compound; space group; functional; elastic shear modulus [GPa]; Young's modulus of elasticity [GPa]
Ba₃Ge₂Sb₄; P2₁/c; r2SCAN+rVV10; 20; 51
Na2HgF6; Pnnm; r2SCAN; 7; 18
antiperovskite CNd₃Tl; -; r2SCAN; 50; 120
As₄Ga₂MgSn; I4̄2m; r2SCAN+rVV10; 33; 84
In₂O₄Sr; Pnma; r2SCAN+rVV10; 73; 190
Mg2Ni3O8; C2/m; r2SCAN+U; 63; 168
Y2Mn2O7; Fd-3m; r2SCAN; 121; 306
Au₂Pb₂Pd; C2/c; r2SCAN; 16; 45
Pb₂Pt; I4/mcm; r2SCAN; 16; 45
Fe13Pb2; P-1; r2SCAN; 54; 142
SbSiTe₃; R3̄; r2SCAN+D4; 13; 33
MnP-type AsV; -; PBEsol; 97; 242
LaCoSiN; P4/nmm; r2SCAN; 87; 220
La₄P₃S; Cmmm; r2SCAN; 47; 118
Ga8SbAs7; F-43m; r2SCAN; 45; 111
MgN₆Zr₅; C2/m; r2SCAN; 164; 403
AsBaF; Cmcm; r2SCAN+rVV10; 27; 68
GeNiTb; Pnma; r2SCAN; 61; 156
Cu₈GeS₆; Pmn2₁; r2SCAN; 24; 65
Se₃SiY₄; I4/mmm; r2SCAN; 51; 125
Al₂Ga₄O₉; P3̄c1; r2SCAN; 119; 308
TbNi2Ir3; P6/mmm; r2SCAN; 99; 260
SbTe; P-3m1; r2SCAN+D4; 20; 49
LaN₂Ti; Pmmn; r2SCAN; 86; 221
CuBC4N4; P-43m; r2SCAN+rVV10; 6; 18
Ag₂CdSeSiTe₃; Cm; r2SCAN+rVV10; 14; 38
B₂Cr₅Si; I4/mcm; PBEsol; 170; 422
Al₂CuNTi₃; Fd3̄m; r2SCAN; 126; 300
Fe₃GaSi₂; P6/mmm; r2SCAN; 97; 240
Au₂SnSr₂; P4/mbm; r2SCAN+rVV10; 14; 39
Ba₂F₁₈Zn₇; P1̄; r2SCAN; 31; 83
B₂Co₂Sc; I4/mmm; r2SCAN; 139; 334